Computed values

We ran PBEsol on V_Pd[0] in palladium diselenide [Pa-3] (24-atom cell) and found that its density of states within about 0.4 eV of the Fermi energy is 0.573 states/eV per atom.